{"formula": "W2Te2SeS", "sg": "P21/c", "xc": "the study of doping limits (r2SCAN+rVV10, against HSE06's band edges)", "lowest Fermi level attainable by p-type doping, referenced to the VBM [eV]": -1.44, "n-type pinning energy below the CBM [eV]": -0.86}